Calculated properties

compound	symmetry	theory	result
K2RuCl4F2	C2/m, monoclinic	r²SCAN	enthalpy of formation -1.8 eV/atom
KCoMoS3	P2_1/m, monoclinic	r²SCAN	n-type DOS effective mass 3.8 m₀; 300 K effective density of conduction-band states NC 1.9e+20 cm⁻³; energy difference from the first conduction band to the next with the same spin 0.18 eV; effective mass of holes 2.3 m₀; mdh* 2.4 m₀; 300 K effective density of valence-band states NV 9.5e+19 cm⁻³
Sr3MgOs2O9	P-3m1	r²SCAN	Os spin moment magnitude (with SOC) 1.09 Bohr magnetons
Sc3Pd2Zn7	R-3m, rhombohedral	r²SCAN	avg. Bader vol. (Sc) 12.5 Å^3; avg. Bader vol. (Pd) 19.6 Å^3; avg. Bader vol. (Zn) 16.9 Å^3